Calculations on Ru substituting for Rh in RhPd2 in I4/mmm (1 in 9) with r2SCAN yield a density of states within about 0.4 eV of the Fermi level of 1.031 states/eV per atom, a spin polarisation near the Fermi level of -21.34 % and a largest spin moment on one atom of 2.065 μB.
With HSE06, we obtain for neutral Au on the Si site (3-fold site) in Y3Au4Si4 in Immm (33-atom cell) a density of states within about 0.4 eV of the Fermi level of 0.326 states/eV per atom.
With r2SCAN, we obtain for YMo3WCu3O12 in R-3 a density of states within about 0.4 eV of the Fermi level of 0.491 states/eV per atom and an energy of mixing from YW4Cu3O12 and YMo4Cu3O12 in the Im-3 structure of -10.05 meV/atom.
With HSE06, we obtain for Mn2VS4 in C2/m a theoretical band gap of 0.00 eV.
With sX-LDA, we obtain for Sc2In2GaN5 (010) in Immm (4.6 Å film) a theoretical smallest direct gap of 1.623 eV.
With PBEsol, we obtain for BaPtGa (001) in P213 (10.2 Å film) a surface energy of 0.83 J/m².
With PET-OMAD-S (machine-learned potential), we obtain for a Bi-for-Te substitution (next to 3 Pb and 3 Sn) in MgPb3Sn2Te6 in P-1 (1 in 18) a substitution energy of 1.00 eV.
Calculations on the (110) surface of NbCo2Ga in Fm-3m (4.2 Å film) with PBEsol yield a net moment of 0.00 μB per atom.
With r2SCAN+SOC, we obtain for AuSn5Sb4 in I4/mmm (remark: doubtful: it includes the strain energy of another functional's geometry) an energy of formation of 0.03 eV per atom.
With N12, we obtain for a Zn-for-Fe substitution in delta-FeAl3Si2 in Pbcn (12.5% Zn) a density of states within about 0.4 eV of the Fermi level of 0.271 states/eV per atom.
With BLYP, we obtain for Ti3Ir2NiIn2Al (010) in Amm2 (19.0 Å film) (remark: doubtful: it includes the strain energy of another functional's geometry) a surface energy of 1.10 J/m².
With SevenNet-l3i5 (machine-learned potential), we obtain for Mo2GaC (11-20) in R3m (7.5 Å film) a surface energy of 2.15 J/m².